DFT results

Q: What does CCSD(T)//ωB97X-D3(BJ) give for gaseous SiPh(OMe) (name: methoxo(phenyl)silicon) (remark: not checked against measurements)?
A: The vertical ionisation energy (VIE) is 8.26 eV, the adiabatic ionisation potential (AIP) is 7.78 eV, the EA_vert is 0.34 eV, the EA (adiabatic) is 0.53 eV and the anion vertical electron detachment energy (VEDE) is 0.61 eV.

Task: estimate the PBE0-D3(BJ)//ωB97X-D3(BJ) result for gaseous HfF4(NHMe2) (name: (dimethylamine)tetrafluorohafnium) (remark: not checked against measurements).
Answer: vertical ionisation energy (VIE) 11.07 eV and adiabatic ionization potential (cation consists of loosely bound fragments) 8.77 eV

Task: estimate the PBE0-D3(BJ)//ωB97X-D3(BJ) result for gaseous BEt3 (name: triethylborane).
Answer: vertical ionisation energy (VIE) 9.70 eV and adiabatic ionisation potential (AIP) 8.90 eV

Task: estimate the ωB97M-V//ωB97X-D3(BJ) result for gaseous CHBr2 (name: dibromomethyl radical) (remark: not checked against measurements).
Answer: vertical ionisation energy (VIE) 8.29 eV, EA_vert 0.66 eV, EA (adiabatic) 1.69 eV and anion vertical electron detachment energy (VEDE) 2.76 eV

Task: estimate the CCSD(T)//ωB97X-D3(BJ) result for gaseous HfCl(NH2)3 (name: triamidochlorohafnium) (remark: not checked against measurements).
Answer: vertical ionisation energy (VIE) 9.70 eV and adiabatic ionisation potential (AIP) 8.83 eV

Task: estimate the B2GP-PLYP-D3(BJ)//ωB97X-D3(BJ) result for gaseous SeO2F2 (name: difluorodioxoselenium) (remark: not checked against measurements).
Answer: vertical ionisation energy (VIE) 13.36 eV, adiabatic ionisation potential (AIP) 12.73 eV, EA_vert 0.83 eV and anion vertical electron detachment energy (VEDE) 4.77 eV

Q: What does r2SCAN-D4//ωB97X-D3(BJ) give for gaseous W(vinyl)Cl5 (name: pentachloro(vinyl)tungsten) (remark: not checked against measurements)?
A: The vertical ionisation energy (VIE) is 9.70 eV, the adiabatic ionisation potential (AIP) for forming the rearranged cation is 7.64 eV, the EA_vert is 3.24 eV, the EA (adiabatic) is 3.56 eV and the anion vertical electron detachment energy (VEDE) is 3.66 eV.

Task: estimate the ωB97M-V//ωB97X-D3(BJ) result for gaseous CoF2Cl (name: chlorodifluorocobalt) (remark: not checked against measurements).
Answer: vertical ionisation energy (VIE) 12.26 eV, EA_vert 3.71 eV and EA (adiabatic) 4.15 eV